r²SCAN+rVV10 run on antipolar orthorhombic (Pbca) HfO2 with Sc on 6.25% of the cation sites and P on 6.25% of the cation sites, stress-free, one quasi-random Hf28Sc2P2O64 cell finished: effective coordination number (ECN) of O = 3.1, average first-shell bond length of O = 2.049 Å
transition-state theory on RPBE with PBEsol's prefactor run on Ni adatom on Hf(0001) (remark: the same calculation in r2SCAN+rVV10 missed its lab check on barriers; the slab's magnetism may be an artefact) finished: single-path hopping rate in the most favourable direction at 25 °C = 2.3e+08 s⁻¹, single-path hopping rate in the most favourable direction at 100 °C = 1.6e+09 s⁻¹, single-path hopping rate in the most favourable direction at 250 °C = 1.4e+10 s⁻¹, single-path hopping rate in the most favourable direction at 400 °C = 4.5e+10 s⁻¹
PBE0-D3(BJ)/SMD//B3LYP-D4 run on aqueous-phase reaction of NH2O⁻ with SiH2F-SiH3 (Si cluster model) that breaks the Si-Si bond, 3 further explicit waters, etchant at 1 mol/L, associative path (remark: this method missed its lab check; no saddle was found, so a constrained structure stands in for it) finished: relative Gibbs energy of TS1 (Si-O formation, 25 °C, separated reactants taken as zero) = 30.3 kJ/mol
HISS run on monoclinic Ga2O3, nitrogen–vacancy complex (N_O–V_Ga), on the Ga site with 4 O neighbours at a mean 1.84 Å and the O site with 3 Ga neighbours at a mean 1.87 Å, net spin 2 μB at charge 0 and 1 μB at charge -1 (remark: one charge is never the lowest (negative U); such values missed their lab check) finished: E_rel (q = 0, from the q = -1 geometry) = 1.79 eV, Huang–Rhys S of the final charge state 0 after a vertical transition at the geometry of charge state -1 = 65, ħω_eff, charge state q = 0, along the 0/-1 configuration coordinate = 24 meV, E_rel (q = -1, from the q = 0 geometry) = 1.79 eV, Huang–Rhys S of the final charge state -1 after a vertical transition at the geometry of charge state 0 = 57, ħω_eff, charge state q = -1, along the 0/-1 configuration coordinate = 28 meV
HISS run on interstitial Zn near the interface of a-SiO2 on a-InGaZnO4 (interface model 2), 0.7 Å into the amorphous SiO2 from interface 1, bonded to 4 O at charge +2, bonded to 4 O at charge 0, Fermi level at the VBM of amorphous InGaZnO4, against hcp Zn (remark: one site in one model; includes a wider rearrangement of the stack; a hybrid's energy for a metal is a doubtful reference; not checked against measurements) finished: formation energy (q = +2) = -6.65 eV, formation energy (q = 0) = -0.01 eV
HSE06 + transition-state theory with r²SCAN prefactors run on amorphous gallium zinc oxide (Ga:Zn = 1:5 in atomic ratio) with interstitial hydrogen, 150-atom sample no. 2 (remark: a learned potential made the glass; the activation energy is too high, to judge by measurements) finished: log10 D_eff [cm²/s] (T = 100 °C, EF = CBM, trapping at q = -1) = -22.2, log10 D_eff [cm²/s] (T = 200 °C, EF = CBM, trapping at q = -1) = -17.7, log10 D_eff [cm²/s] (T = 300 °C, EF = CBM, trapping at q = -1) = -14.7, log10 D_eff [cm²/s] (T = 400 °C, EF = CBM, trapping at q = -1) = -12.6
RPBE at r²SCAN's lattice run on zinc-blende SiGe, phosphorus–vacancy complex (P_Ge–V_Si), an ordered alloy, charge -1, C3v symmetry (remark: the ground state's spin is unsure; another spin is lower in r2SCAN) finished: mean P–Si distance over 3 neighbors of the defect P atom in a 64-site cell with one k-point = 2.310 Å
r²SCAN on HSE06 geometries run on MgO [Fm-3m, no. 225], gallium–vacancy complex (Ga_Mg–V_O), charge 0, spin 1/2, about C4v symmetry, nucleus: Mg with 6 O at 2.03 to 2.12 Å, 4.25 Å from the atom with the most spin, mean of 4 alike (remark: the isotropic part lacks core polarization) finished: isotropic part of the ²⁵Mg hyperfine tensor = -2.56 MHz, b(²⁵Mg) = (A∥ − a)/2 = -0.20 MHz